{"formula": "reaction Ru(CH2CHCH2)2(cod)* + O* → Ru(cyclo[CCH2CH2CHCHCH2CH2CH])(CH2CHCH2)2* + OH* on Ru(0001)", "case": "cod: 1,5-cyclooctadiene", "xc": "optB88-vdW//rev-vdW-DF2", "remark": "this method puts whole depositions too far uphill", "reaction energy (each species adsorbed separately) [eV]": -1.23}
{"formula": "decomposition step of surface-bound cyclic C(CH3)CH2CH2CH2CH2CH to cyclic C(CH3)CH2CH2CH2CHCH plus adsorbed H on Mo(110)", "xc": "RPBE//rev-vdW-DF2", "remark": "not checked against measurements", "reaction energy (each species adsorbed separately) [eV]": -0.39}